Computed values

kyawthuite (BiSbO4) (C2/c), F on O's site, site 8f at 0.1 0.09 0.96, in the growth that favours it most by r2SCAN with HSE06 band edges => ΔHf (EF = E_VBM + Eg/2) -0.15 eV
rhombohedral ordered ZnSe0.5S0.5 (R3m, rhombohedral), H interstitial, in the growth regime where the defect forms most readily by r2SCAN with HSE06 band edges => ΔHf (EF = E_VBM + Eg/2) 2.04 eV
Ag2Ti4O9 (C2/m), Co on Ti's site, site 4i at 0.3 0 0.61, in equilibrium with the phases into which the crystal would decompose by r2SCAN with HSE06 band edges => ΔHf (EF = E_VBM + Eg/2) 0.07 eV
rhombohedral GaInZnO4 (R3m, rhombohedral), Sn substitutional on In, in the growth regime where the defect forms most readily by r2SCAN with HSE06 band edges (remark: further charges may be stable) => ΔHf (EF = E_VBM + Eg/2) -1.30 eV